DFT results

## GdGeRu (Pnma)
r²SCAN results
mean atoms-in-molecules (AIM) charge on Gd: 1.44 e
mean atoms-in-molecules (AIM) charge on Ru: -0.94 e
mean atoms-in-molecules (AIM) charge on Ge: -0.50 e

## Al3IrLa2 (P63/mmc)
r²SCAN results
average QTAIM atomic volume of La: 22.5 Å³
average QTAIM atomic volume of Ir: 35.2 Å³
average QTAIM atomic volume of Al: 15.6 Å³

## La3Mg7In4 (C2/m)
r²SCAN results
ρλ figure of merit along the worst transport axis: 53.2 ×10⁻¹⁶ Ω m²

## Ca6Ag2Al (Fmmm)
r²SCAN results
number of electrons in occupied 4d states per Ag atom: 9.9
occupied Ag 4d band centre relative to EF: -4.93 eV
number of electrons in occupied 3p states per Al atom: 3.6
occupied Al 3p band centre relative to EF: -1.18 eV